{"compound": "Sc3SeS2 (100) surface", "space_group": "Immm", "system": "d_slab = 3.7 Å", "method": "hybrid DFT (HSE06)", "density of states within about 0.2 eV of the Fermi level [states/eV per atom]": 0.409}
{"compound": "Ge3Si5", "space_group": "P-4m2", "system": "P substituting for Si (next to 2 Ge and 2 Si), 1 in 20", "method": "DFT (PBEsol)", "substitution energy [eV]": 0.25}
{"compound": "InSbS", "space_group": "Cm", "method": "HSE12", "mean electron mass [m_e]": 0.21}
{"compound": "BaSrBi2Cu2S6", "space_group": "Amm2", "method": "DFT (PBEsol)", "remark": "doubtful", "hole mass (harmonic mean over directions) [m_e]": 1.605}
{"compound": "Zr3Ta5C8", "space_group": "C2/m", "system": "neutral Zr monovacancy (site 2 of 2), periodic cell with 48 atoms", "method": "DFT (r2SCAN)", "density of states within about 0.4 eV of the Fermi level [states/eV per atom]": 0.247}
{"compound": "CaCu2GeSe4 (100) surface", "space_group": "I-42m", "system": "d_slab = 9.1 Å", "method": "DFT (LDA)", "calculated smallest direct gap [eV]": 0.965}
{"compound": "PdZrWSe6", "space_group": "Cm", "system": "isolated sheet, number of layers: 1", "method": "r2SCAN+D3(BJ)", "mean distance to the nearest neighbour [Å]": 2.528, "height between the outermost atoms [Å]": 3.913, "lattice constant a [Å]": 3.397, "lattice constant b [Å]": 19.05}
{"compound": "MgPd9Cu2", "space_group": "P4/mmm", "system": "Ag dopant on a Cu site, site fraction 1/8", "method": "PET-OMAD-S (machine-learned potential)", "substitution energy [eV]": 0.27}
{"compound": "FeCo2 (11-20) surface", "space_group": "P-3m1", "system": "d_slab = 7.9 Å", "method": "DFT (PBEsol)", "surface energy [J/m2]": 2.62}
{"compound": "Cs3Ag2Cl3Br2", "space_group": "Fmmm", "system": "I dopant on a Cl site (next to 6 Cs), site fraction 1/9", "method": "hybrid DFT (HSE06)", "calculated widest gap near the Fermi level [eV]": 3.046, "calculated gap between filled and empty levels [eV]": 3.046}
{"compound": "Ca3PtAl3Sn2", "system": "(10-10)-oriented film, about 12 Å thick, orientation given in the ordered crystal's axes, with strontium in place of the outermost calcium", "method": "mBEEF", "work function [eV]": 2.91}
{"compound": "Nb2Si3C5", "space_group": "P3m1", "system": "N dopant on a C site (site 3 of 5), site fraction 1/20", "method": "HSEsol+SOC", "density of states within about 0.4 eV of the Fermi level [states/eV per atom]": 0.226}
{"compound": "Sc2Rh5P2", "space_group": "P4/mmm", "system": "neutral P antisite on the Rh site (14-fold site), 36-atom supercell, elemental reference states", "method": "DFT (PBEsol)", "defect formation energy [eV]": -0.47}
{"compound": "YSc2Zn", "space_group": "P4mm", "method": "DFT (PBEsol)", "density of states within about 0.4 eV of the Fermi level [states/eV per atom]": 1.363}
{"compound": "In3Al2AsSb4 (100) surface", "space_group": "C2", "system": "d_slab = 19.8 Å", "method": "mBEEF", "calculated smallest direct gap [eV]": 1.001}
{"compound": "WMo2Ru3 (11-20) surface", "space_group": "P-6m2", "system": "d_slab = 8.2 Å", "method": "GAM", "density of states within about 0.2 eV of the Fermi level [states/eV per atom]": 0.993}